Calculated properties

Formula  Symmetry  Case  Method  Result
Zn3Si  P63/mmc  -  DFT-PBEsol  minimum optical phonon frequency ω_min at the Γ point (imaginary modes negative) 44.72 cm⁻¹
CuHfN2 (copper hafnium nitride)  No. 156  -  DFT-PBEsol  minimum optical phonon frequency ω_min at the Γ point (imaginary modes negative) 86.80 cm⁻¹
ZrTiAs2O  No. 12  -  SevenNet-0 (machine-learned potential)  minimum optical phonon frequency ω_min at the Γ point (imaginary modes negative) 21.70 cm⁻¹
L12 Pt3Ni  -  strained +6.75% in shear between [110] and [001]  hybrid DFT (HSE06)  minimum optical phonon frequency ω_min at the Γ point (imaginary modes negative) 105.8 cm⁻¹
ordered Ge0.75Si0.25O2  No. 65  -  DFT (r2SCAN)  minimum optical phonon frequency ω_min at the Γ point (imaginary modes negative) 182.1 cm⁻¹; direction-averaged lattice contribution to the thermal conductivity at 300 K 38.32 W/m·K; mean κ_lat of the monoisotopic crystal at T = 300 K 40.12 W/m·K
KAg2RhF6  R-3  on the lattice of RbAg2RhF6  DFT-PBEsol  minimum optical phonon frequency ω_min at the Γ point (imaginary modes negative) 59.85 cm⁻¹; mean clamped-ion dielectric constant 3.093; isotropically averaged refractive index n(λ → ∞) 1.759; birefringence Δn (ne − no) -0.001
KCd2BO3BrCl  No. 146  keeping the RbCd2BO3BrCl lattice  hybrid DFT (HSE06)  minimum optical phonon frequency ω_min at the Γ point (imaginary modes negative) 31.31 cm⁻¹
RhPt2Sn  P4/mmm  -  HSEsol  minimum optical phonon frequency ω_min at the Γ point (imaginary modes negative) 112.3 cm⁻¹